[GGA-PBEsol] TaPt3 (Pm-3m): net moment = 0.00 μB per atom
[r²SCAN] MoHf4Ge3 (I4/mcm): net moment = 0.00 μB per atom
[r²SCAN] SnPdLa (Pnma): net moment = 0.00 μB per atom
[r²SCAN+rVV10] Be8Zn2PoTe9 (Cm): net moment = 0.00 μB per atom
[r²SCAN] SnRhF7 (Imma): net moment = 0.00 μB per atom
[r²SCAN] Ta26ThC27 (Fm-3m): net moment = 0.00 μB per atom
[r²SCAN] InTh5As4 (R-3m): net moment = 0.00 μB per atom
[r²SCAN] Co10Fe2K3As36 (P-3): net moment = 0.00 μB per atom
[r²SCAN] Co2EuB2 (I4/mmm): net moment = 0.00 μB per atom
[r²SCAN+rVV10] WPaBaN4 (P4/nmm): net moment = 0.00 μB per atom
[r²SCAN] V4Ta2O13 (C2/m): net moment = 0.21 μB per atom
[r²SCANh] Sr16Bi8Sc7RhO48 (P-1): net moment = 0.00 μB per atom
[r²SCAN+rVV10] Zr2RbOTe2 (Amm2): net moment = 0.00 μB per atom
[r²SCAN+rVV10] MnCsO4 (Pnma): net moment = 0.00 μB per atom
[r²SCAN] MgIrGe (Pnma): net moment = 0.00 μB per atom
[r²SCAN] Sc2Ni (Fd-3m): net moment = 0.00 μB per atom
[r²SCAN] K2HfSi3O9 (P63/m): net moment = 0.00 μB per atom
[r²SCAN+rVV10] Ga2Te3 (I-42d): net moment = 0.00 μB per atom
[r²SCAN] Na3C2As (P3m1): net moment = 0.00 μB per atom
[HSE06] ZrScBa2O5F (P4mm): net moment = 0.00 μB per atom
[r²SCAN] Mn4GeS8 (F222): net moment = 0.00 μB per atom
[r²SCAN] Pt5Fe4 (I4/mmm): net moment = 1.66 μB per atom
[r²SCAN+rVV10] Mg2Cd8Be10Se15S5 (Pc): net moment = 0.00 μB per atom
[r²SCAN0] CaTeF6 (Fm-3m): net moment = 0.00 μB per atom
[r²SCAN] MoSi63 (P-43m): net moment = 0.00 μB per atom
[r²SCAN+rVV10] In2Se2S (I4_1/amd): net moment = 0.00 μB per atom
[r²SCAN] AlTi (Pmma): net moment = 0.00 μB per atom
[r²SCAN+rVV10] AlIn2MgSb3Te (P1): net moment = 0.00 μB per atom
[r²SCAN] PtRu (R-3m): net moment = 0.00 μB per atom
[r²SCAN+rVV10] ReBeON2H (Pm): net moment = 0.00 μB per atom
[r²SCAN] Ti6AlO3 (I4mm): net moment = 0.00 μB per atom
[rev-vdW-DF2] K2Y2S3 (R-3m): net moment = 0.00 μB per atom